{"formula": "CH3COOH on the clean Cu(110) surface", "case": "non-dissociative adsorption, θ = 0.93 nm⁻²", "xc": "vdW-DF2", "remark": "the same calculation in r2SCAN+rVV10 missed its lab check", "adsorption energy (negative if bound) [eV]": -0.50}
{"formula": "V_Si defect near SiO2-covered Si(001) (model 3)", "case": "Δz = 3.4 Å into Si from interface 1, site with coordination 4 (all Si)", "xc": "r2SCAN meta-GGA", "remark": "one site in one model; shallow levels aren't counted; a nearby site is lower; a lower state of another sort isn't counted; includes a wider rearrangement of the stack", "stable charge with the Fermi level at the VBM of Si [e]": 0.00, "stable charge with the Fermi level at the CBM of Si [e]": -1}
{"formula": "beta-Ga2O3", "sg": "C2/m", "case": "Se replacing O, charge +3, spin 1/2, on the O site with 3 Ga at a mean 1.91 Å, about C1 symmetry, nucleus: O with 3 Ga at 1.85 to 1.97 Å, 2.95 Å from the atom with the most spin", "xc": "HSE06 hybrid DFT", "remark": "this charge is never the stable one", "net p spin on the atom (in its PAW sphere) [electrons]": 0.048}
{"formula": "MgO", "sg": "Fm-3m", "case": "Sc on Mg's site next to Ti on Mg's site, charge 0, spin 3/2, about C2v symmetry, nucleus: O with 5 Mg at 2.09 to 2.12 Å and 1 Sc at 2.22 Å, 4.59 Å from the atom with the most spin, mean of 2 alike", "xc": "r2SCAN on HSE06 geometries", "quadrupole coupling eQVzz/h of ¹⁷O [MHz]": -0.23, "net spin on the atom (in its Voronoi cell) [electrons]": 0.013}
{"formula": "Mg-substituted rocksalt CaO (1 Mg_Ca per 16-f.u. cell)", "case": "stress-free, space group Im-3m, pseudocubic axes a ≤ b ≤ c, single domain at 0 K and fixed strain", "xc": "DFT-LDA", "remark": "the same calculation in r2SCAN+rVV10 missed its lab check", "mean static permittivity": 16.2, "static permittivity along a": 16.2, "static permittivity along b": 16.2, "static permittivity along c": 16.2}
{"formula": "reaction Ni(iPr-dad)2* → Ni(CH3CH(CH3)NCHCHNC(CH3)CH3)(iPr-dad)* + H* on Ni(111)", "case": "iPr-dad: 1,4-diisopropyl-1,4-diazabutadiene", "xc": "harmonic transition-state theory on RPBE//rev-vdW-DF2", "remark": "close to its periodic image, so may depend on the cell's size; the barrier may be far too high, as the path may not begin at the reactant's lowest pose", "log10 of the backward rate constant in s⁻¹ (300 °C, per site at unit coverages)": -0.8}
{"formula": "SiI3N(C(CH3)(NCH3))(CH3)* → Me-amd* + SiI3* over NiSi(010), Ni/Si termination, axes b < a < c", "case": "Me-amd: N,N'-dimethylacetamidinate", "xc": "r2SCAN+rVV10//rev-vdW-DF2", "remark": "not checked against measurements; a lower, chelated state may have been missed; an adsorbate has partly split", "reaction energy (each species adsorbed separately) [eV]": -1.81}
{"formula": "amorphous mixed oxide of indium, gallium and zinc in the atomic proportions 3:1:1", "case": "Zn atom (bonded to 4 O; 3.46 Å from the defect) at an O vacancy (charge 0; the missing O was bonded to 2 In and 1 Ga; nearest metals In at 1.6 Å, Ga at 1.7 Å, In at 2.2 Å, In at 3.1 Å and Zn at 3.5 Å)", "xc": "r2SCAN meta-GGA", "remark": "not checked against measurements; a learned potential made the glass; with the core hole its sign may differ", "initial-state Zn 1s binding-energy shift (relative to its element's mean in the defect-free film) [eV]": -0.21, "initial-state Zn 1s binding-energy shift (relative to the same atom without the defect) [eV]": -0.15}
{"formula": "amorphous mixed oxide of indium, gallium and zinc in the atomic proportions 1:4:1", "case": "Ga atom (bonded to 4 O; 3.45 Å from the defect) at interstitial H (charge -1; as a hydroxyl; nearest metals Ga at 2.4 Å, Ga at 2.5 Å, In at 2.5 Å, Ga at 3.3 Å and Ga at 3.5 Å)", "xc": "r2SCAN meta-GGA", "remark": "such values missed their lab check; a learned potential made the glass; the structure isn't a minimum in HSE06; metals trap two of the electrons, and in HSE06 such forms are almost never as stable as charge +1; includes a lasting rearrangement of the glass", "quadrupole coupling C_Q of ⁷¹Ga [MHz]": 7.0, "field-gradient asymmetry η": 0.77}
{"formula": "Hf0.25Zr0.75O2 with the monoclinic P21/c structure and 6.25% cationic substitution by Si", "case": "cell and ions relaxed to zero stress, single Zr23Hf7Si2O64 SQS cell", "xc": "r2SCAN+rVV10", "mean Bader charge of Si [e]": 3.29, "mean Bader charge of Zr [e]": 2.68, "mean Bader charge of Hf [e]": 2.73, "mean Bader charge of O [e]": -1.37}
{"formula": "aqueous [Rh(C3H2O4)(H2O)4]⁺", "case": "octahedral, singlet, ligand bound by 2 carboxyl O; ligand, in any protonation state: malonate", "xc": "B3LYP-D4/C-PCM with no outer waters", "highest harmonic wavenumber [cm-1]": 3776}
{"formula": "Ru(0001), with a quarter layer of O in hcp hollows (2×2)", "case": "band of the symmetric N-C stretch of CH3 bonded to N (one mode per cell) at the reacting site after the step SiMe3(NMe2) → SiMe3* + NMe2*, 1.0 nm² cell", "xc": "DFT (PBEsol)", "remark": "the product may have lower forms", "mean length of the stretching bonds [Å]": 1.459}
{"formula": "clean (10-10)-oriented GaN surface", "case": "O atom (in O4Ru; bonded to Ru, and to N of the surface) of reacted RuO4 (split into O3Ru (on Ga and N) and O (on Ga)), surface coverage 1.01 nm⁻²", "xc": "r2SCAN ΔSCF on r2SCAN+rVV10 geometries", "remark": "not checked against measurements; other products may be lower", "initial-state part of the O 1s shift (relative to O bonded to Ru in gaseous RuO4) [eV]": 0.20}
{"formula": "Al3Ru2", "sg": "I4/mmm", "case": "vacancy-mediated Fe diffusion, substitutional on the Al site, paired with an Al vacancy, chemical potentials limited by the elemental phases or spontaneous vacancy formation, competing compounds neglected", "xc": "RPBE on r2SCAN geometries", "remark": "the same calculation in r2SCAN missed its lab check; an upper bound; diffusion in real samples may be far faster", "activation energy of diffusion with equilibrium vacancies (Ru-rich) [eV]": 2.43, "activation energy of diffusion with equilibrium vacancies (Al-rich) [eV]": 3.55}
{"formula": "HfO2(-111) (monoclinic, fluorinated, F coverage 18.3 nm⁻²)", "case": "Mg atom (bonded to 6 C, and to F of the surface) of intact adsorbed MgCp2, surface coverage 0.76 nm⁻²", "xc": "PBEsol ΔSCF on r2SCAN+rVV10 geometries", "remark": "its lab check passed, but had no case like this; the surface is metastable, as it has a lower form; partly dissociated, with a bond stretched by over 18%; its calibration, in a metal, may not carry over; a bond of the surface opens", "core-level Mg 2p3/2 binding energy (from the vacuum level of the adsorbate-free surface, calibrated to one measured line) [eV]": 57.48}
{"formula": "ZnGaInO4", "case": "O recoil, Ga/Zn-ordered layered cell with b shortest and c longest, coordinated by 1 Ga and 3 In, 182-atom cell, 0 K, kick direction [-0.93 1 -0.13], 51° off the closest bond direction, missing the O atom 3.3 Å downrange by 0.7 Å, one MD trajectory at 20.6 eV recoil energy", "xc": "r2SCAN molecular dynamics", "remark": "may be off, as a trajectory didn't conserve energy well", "potential energy over the perfect crystal's (at 28.31 fs) [eV]": 10.14, "potential energy over the perfect crystal's (at 41.35 fs) [eV]": 11.44, "potential energy over the perfect crystal's (at 62.16 fs) [eV]": 13.54, "potential energy over the perfect crystal's (at 92.79 fs) [eV]": 15.32, "potential energy over the perfect crystal's (at 140.37 fs) [eV]": 14.30, "potential energy over the perfect crystal's (at 207.97 fs) [eV]": 13.26}
{"formula": "AlRu", "sg": "Pm-3m", "case": "N atom adsorption on the (110) surface, unreconstructed vicinal (5 4 -1) face with terraces 10.9 Å across, ledges along [1-11] decorated with one N per 10.3 Å, each binding to 1 edge-row Ru and 1 terrace Ru", "xc": "DFT (PBEsol)", "height above the unrelaxed step edge (the lower of its 2 distinct values) [Å]": 1.00, "height above the unrelaxed step edge (the higher of its 2 distinct values) [Å]": 1.02, "offset from the unrelaxed step edge towards the lower terrace (the lower of its 2 distinct values) [Å]": -1.57, "offset from the unrelaxed step edge towards the lower terrace (the higher of its 2 distinct values) [Å]": -0.87, "shortest N-Ru distance (the lower of its 2 distinct values) [Å]": 1.84, "shortest N-Ru distance (the higher of its 2 distinct values) [Å]": 1.85}
{"formula": "reaction Cu(Me-amd)* → Cu* + Me-amd* on Al/Cu-terminated θ-CuAl2(101)", "case": "Me-amd: N,N'-dimethylacetamidinate", "xc": "rev-vdW-DF2", "Cu-N distance in the transition state (breaking bond) [Å]": 2.51, "magnitude of the transition state's imaginary frequency (rigid slab) [cm-1]": 63, "net Bader charge on the adsorbate in the transition state [e]": -1.95, "zero-point correction to the forward barrier [eV]": -0.01}
{"formula": "extra In atom at an interstitial site near the amorphous Al2O3/amorphous InGa3Zn2O8 interface", "case": "2.8 Å into the amorphous InGa3Zn2O8 from interface 1, bonded to 6 O at charge +3, bonded to 1 Ga + 3 O at charge +1", "xc": "HSE06 hybrid DFT", "remark": "one site in one model; the glass itself may hold the carrier; includes a wider rearrangement of the stack; not converged with the cell's size; this method missed its lab check; includes rebonding", "mass-weighted displacement ΔQ between the charge states (+3/+1) [amu^½ Å]": 19.9}
{"formula": "Mo", "sg": "Im-3m", "case": "Cu–Cu solute pair (both atoms on Mo lattice sites), 108-site supercell, r = 2.66 Å, lattice-site spacing 2.73 Å, no neighbours of the host in common", "xc": "r2SCAN meta-GGA", "remark": "this method missed its lab check on indium's pairs in Cu and Ag", "binding energy (positive if they attract) [eV]": 0.235}
{"formula": "zircon-type ZrSiO4", "case": "Al replacing Si paired with the H interstitial, global-minimum configuration found for each charge state", "xc": "HSE06 hybrid DFT", "remark": "not checked against measurements", "relaxation volume (charge +1, Fermi level at the valence band top) [Å³]": 6.2, "relaxation volume (charge +1, Fermi level at the conduction band bottom) [Å³]": 10.6}
{"formula": "ZnO", "case": "P replacing O, overall spin moment 0 μB when the defect charge is +3, 1 μB when it is +2, metastable arrangement when it is +3", "xc": "DD-r2SCAN", "remark": "the same atoms are lower as another defect; a lower electronic state was found; it has rearranged away from the named sites; one charge is never the lowest (negative U); one vibration describes it poorly; such values missed their lab check", "Huang Rhys factor (charge +3, from the geometry of charge +2)": 58, "effective phonon energy (charge +3, along the +3/+2 configuration coordinate) [meV]": 43, "effective phonon energy (charge +2, along the +3/+2 configuration coordinate) [meV]": 27}
{"formula": "a-Ta2O5 (4.7 OH/nm²)", "case": "surface Ta atom (bonded to 6 O; 3.8 Å below the adsorbate-free surface's top heavy atom) beside the adsorbed product of the step O-H* + O-Ta(NtBu)(NEt2)2* → (O)2Ta(NtBu)(NEt2)* + HNEt2 (earlier: Ta(NtBu)(NEt2)3 binds at O-H and loses NEt2 as HNEt2), surface coverage 0.79 nm⁻²", "xc": "PBEsol ΔSCF on r2SCAN+rVV10 geometries", "remark": "its lab check passed, but had no case like this; one small patch, and a learned potential made the glass; the surface is metastable, as it has a lower form; the product may have lower forms; less sure for a transition metal in a compound", "core-level Ta 4f7/2 binding-energy shift (relative to the substrate's own line) [eV]": -0.07}
{"formula": "tetragonal SrTiO3", "sg": "I4/mcm", "case": "Al on Ti's site next to a vacancy of O, charge +2, spin 1/2, on the O site with 4 Sr and 2 Ti at a mean 2.49 Å, about C1 symmetry, nucleus: O with 2 Ti at 1.93 to 2.00 Å and 3 Sr at 2.60 to 2.81 Å, 2.89 Å from the atom with the most spin, mean of 2 alike", "xc": "HSE06 hybrid DFT", "remark": "some of the distortion may be the host's own", "isotropic ¹⁷O hyperfine coupling a [MHz]": -4.72, "axial ¹⁷O hyperfine coupling b (A∥ = a + 2b) [MHz]": -3.92, "quadrupole coupling eQVzz/h of ¹⁷O [MHz]": -1.36, "field-gradient asymmetry η": 0.62, "net spin on the atom (in its Voronoi cell) [electrons]": 0.022, "net s spin on the atom (in its PAW sphere) [electrons]": 0.001}